{"compound": "low-density non-crystalline InGaZnO4 (mass density 5.24 g/cm³)", "system": "O atom (bonded to 3 In; 3.95 Å from the defect) at interstitial H (charge -1; as a hydroxyl; nearest metals Zn at 2.4 Å, Zn at 2.4 Å, Ga at 2.6 Å, In at 2.9 Å and In at 3.5 Å)", "method": "r2SCAN", "remark": "such values missed their lab check; a learned potential made the glass; it may ionize in a larger cell; metals trap two of the electrons, and in HSE06 such forms are almost never as stable as charge +1", "oxygen-17 quadrupolar coupling C_Q [MHz]": 4.59, "electric field gradient asymmetry parameter": 0.59}
{"compound": "unsupported 5-cation-layer Hf0.5Zr0.5O2 (011) slab cleaved from the centrosymmetric orthorhombic Pbcn phase", "system": "indices based on a 4.9 × 5.7 × 5.2 Å unit cell, layered Hf/Zr ordering, bare surfaces", "method": "r²SCAN+rVV10", "remark": "not checked against measurements; it may have no barrier to the lower form; only metastable", "average bond length d_avg in cation layer 1 counted from the side where the vacuum level is higher [Å]": 2.001, "average bond length d_avg in cation layer 2 counted from the side where the vacuum level is higher [Å]": 2.075, "average bond length d_avg in cation layer 3 counted from the side where the vacuum level is higher [Å]": 2.084, "average bond length d_avg in cation layer 4 counted from the side where the vacuum level is higher [Å]": 2.076, "average bond length d_avg in cation layer 5 counted from the side where the vacuum level is higher [Å]": 2.004}